r²SCAN+rVV10 predicts that one Cl2 molecule in GeS2 in non-crystalline form (at one cell's lowest site, centred 1.41 Å from the nearest atom of the undisturbed glass, closest contact Cl to S 2.76 Å) (remark: not checked against measurements; a learned potential made the glass; for the intact gas, which may also react with the glass) has a ΔE_sol (free gas → dissolved state, negative if exothermic) of -0.52 eV and a ΔZPE of dissolution of 0.02 eV.
r²SCAN+rVV10 on rescaled r²SCAN geometries gives the bound N–vacancy pair, with the vacancy on the W site, in WSi2 (No. 139) (N next to 4 Si, including the vacancy's formation, N taken from N2 gas, removed W referred to the pure element) (remark: not checked against measurements; vacancy energies converge slowly with the cell's size in this crystal) a heat of solution without zero-point correction of 3.72 eV and a solution energy E_sol with r²SCAN ZPE of 3.74 eV.
r²SCAN+rVV10 on rescaled r²SCAN geometries gives a C interstitial defect (C_i) in NbN (No. 187) (most stable site, C takes a site of N and pushes that atom out, C next to 1 N, host N displaced off the lattice sites, C taken from CH4 with release of H2) (remark: not checked against measurements) a heat of solution without zero-point correction of 6.45 eV and a solution energy E_sol with r²SCAN ZPE of 5.93 eV.
RPBE on r²SCAN geometries gives substitutional La (LaW) in W (No. 229) (remark: not checked against measurements; may not be converged with the cell's size) a solution energy of La relative to bulk La of 4.17 eV.
DFT (r2SCAN) gives an Ag-on-Si substitution (AgSi) in IrSi (No. 62) (rich limits set by the pure elements or spontaneous vacancies, ignoring other compounds) (remark: not checked against measurements) a solution energy of Ag under Ir-rich conditions, relative to bulk Ag of 2.15 eV and a solution energy of Ag under Si-rich conditions, relative to bulk Ag of 3.61 eV.
DD-PBE0 on r²SCAN geometries gives an added Ru atom in a-TiSi2O6 (charge +1, Fermi level at mid-gap, mean over cells' lowest sites) (remark: not checked against measurements; a learned potential made the glass; charge or spin leaves the guest in some cells) a solution energy referenced to the isolated Ru atom of -3.38 eV.
DFT (r2SCAN) predicts that a W-on-Rh substitution (WRh) in AlRh (No. 221) (rich limits set by the pure elements or spontaneous vacancies, ignoring other compounds) (remark: not checked against measurements) has a solution energy of W under Rh-rich conditions, relative to bulk W of 2.97 eV and a solution energy of W under Al-rich conditions, relative to bulk W of 1.19 eV.
optB86b-vdW on r²SCAN geometries gives a Zn-on-Ir substitution (ZnIr) in IrO2 (No. 136) (rich limits set by the pure elements or spontaneous vacancies, ignoring other compounds) (remark: not checked against measurements) a solution energy of Zn under Ir-rich conditions, relative to bulk Zn of -1.03 eV and a solution energy of Zn under O-rich conditions, relative to bulk Zn of -3.87 eV.
PBE0-D3(BJ) on r²SCAN+rVV10 geometries predicts that one Ar atom in Y2O3 in non-crystalline form (at one cell's lowest site, centred 1.04 Å from the nearest atom of the undisturbed glass, closest contact Ar to O 2.84 Å) (remark: not checked against measurements; a learned potential made the glass; bonds of the glass change) has a ΔE_sol (free gas → dissolved state, negative if exothermic) of 0.77 eV.
PBE0-D3(BJ) on r²SCAN+rVV10 geometries gives one NO molecule in regular-density glassy SiO2 (structure created by bond switching) (at one cell's lowest site, centred 3.14 Å from the nearest atom of the undisturbed glass, closest contact N to O 3.05 Å) (remark: not checked against measurements; the glass is a bond-switching model; the search can miss sites where the gas takes an electron or reacts) a ΔE_sol (free gas → dissolved state, negative if exothermic) of -0.29 eV.
PBEsol on r²SCAN geometries gives a Sb-on-Si substitution (SbSi) in ZrSi2 (No. 63) (the lowest of the inequivalent sites, rich limits set by the pure elements or spontaneous vacancies, ignoring other compounds) (remark: not checked against measurements) a solution energy of Sb under Zr-rich conditions, relative to bulk Sb of -0.23 eV and a solution energy of Sb under Si-rich conditions, relative to bulk Sb of 0.91 eV.
HSE06 on r²SCAN geometries gives an interstitial Ge in p-OSG (SiCOH), CH3/Si = 2/3 (charge +1, Fermi level at mid-gap, mean over cells' lowest sites) (remark: not checked against measurements; the glass is a bond-switching model) a solution energy referenced to the isolated Ge atom of -0.82 eV.
DFT (r2SCAN) predicts that an added Ir atom in a-La2Hf2O7 (charge 0, mean over cells' lowest sites) (remark: not checked against measurements; a learned potential made the glass) has a solution energy referenced to bulk Ir of 3.11 eV and a solution energy referenced to the isolated Ir atom of -3.99 eV.
r²SCAN+rVV10 on rescaled r²SCAN geometries predicts that the bound Cl–vacancy pair, with the vacancy on the Co site, in CoSi (No. 198) (Cl next to 5 Si and 2 Co, including the vacancy's formation, Cl taken from Cl2 gas, removed Co referred to the pure element) (remark: not checked against measurements) has a heat of solution without zero-point correction of 6.35 eV and a solution energy E_sol with r²SCAN ZPE of 6.38 eV.
PBEsol on r²SCAN geometries predicts that a La-on-Mo substitution (LaMo) in MoN (No. 62) (remark: not checked against measurements; the perfect host can distort, which makes this less sure) has a solution energy of La relative to bulk La and bulk Mo of 1.85 eV.
r²SCAN on r²SCAN+rVV10 geometries gives one He atom in Sc2O3 in non-crystalline form (at one cell's lowest site, centred 2.48 Å from the nearest atom of the undisturbed glass, closest contact He to Sc 2.49 Å) (remark: not checked against measurements; a learned potential made the glass) a ΔE_sol (free gas → dissolved state, negative if exothermic) of 0.29 eV.
PBEsol on r²SCAN geometries gives an Au-on-Nb substitution (AuNb) in Nb2N (No. 162) (remark: not checked against measurements) a solution energy of Au relative to bulk Au and bulk Nb of 3.28 eV.
DFT (r2SCAN) predicts that the bound Br–vacancy pair, with the vacancy on the N site, in AlTiN2 (No. 141) (Br next to 3 Al and 3 Ti and 10 N, including the vacancy's formation, Br taken from HBr with release of H2, removed N referred to the pure element) (remark: not checked against measurements) has a heat of solution without zero-point correction of 8.49 eV and a ZPE-corrected solution energy of 8.51 eV.
PBEsol on r²SCAN geometries predicts that a Na-on-Si substitution (NaSi) in Ni3Si (No. 221) (remark: not checked against measurements) has a solution energy of Na relative to bulk Na and bulk Si of 4.46 eV.
RPBE on r²SCAN geometries predicts that an extra Ti atom in amorphous Ni55W45 (relaxed from the largest voids, mean over sites) (remark: not checked against measurements; a learned potential made the glass) has a solution energy referenced to bulk Ti of -0.53 eV and an E_sol at the saddle point of the easiest hop, referenced to bulk Ti of 1.95 eV.
DD-PBE0 on r²SCAN geometries predicts that an added Ir atom in a-ZrSiO4 (charge +3, Fermi level at mid-gap, mean over cells' lowest sites) (remark: not checked against measurements; a learned potential made the glass) has a solution energy referenced to the isolated Ir atom of -3.08 eV.
RPBE on r²SCAN geometries predicts that a Hf-on-Al substitution (HfAl) in AlRu (No. 221) (remark: not checked against measurements) has a solution energy of Hf relative to bulk Hf and bulk Al of -0.24 eV.
DFT (r2SCAN) gives an extra Na atom in amorphous Ni55W45 (relaxed from the largest voids, mean over sites) (remark: not checked against measurements; a learned potential made the glass) a solution energy referenced to bulk Na of 2.74 eV and an E_sol at the saddle point of the easiest hop, referenced to bulk Na of 4.60 eV.
DFT (r2SCAN) predicts that an extra Pd atom in hydrogenated amorphous silicon carbonitride (SiCN:H) with 39% H (charge -1, Fermi level at mid-gap, mean over cells' lowest sites) (remark: not checked against measurements; the glass is a bond-switching model) has a solution energy referenced to bulk Pd of 2.05 eV and a solution energy referenced to the isolated Pd atom of -2.04 eV.